[optB86b-vdW on r²SCAN geometries] Ru2Al3 (space group I4/mmm), dissolved Co, rich limits set by the pure elements or spontaneous vacancies, ignoring other compounds (remark: the same calculation in r2SCAN missed its lab check; this route is in doubt): activation energy for Ru-vacancy-mediated diffusion at equilibrium under Ru-rich conditions, referenced to the most stable site = 5.35 eV, equilibrium activation energy Q for diffusion via Al vacancies in the Ru-rich limit, measured from its lowest-energy site = 2.92 eV, equilibrium activation energy Q for diffusion via Ru vacancies in the Al-rich limit, measured from its lowest-energy site = 3.68 eV, activation energy for Al-vacancy-mediated diffusion at equilibrium under Al-rich conditions, referenced to the most stable site = 6.82 eV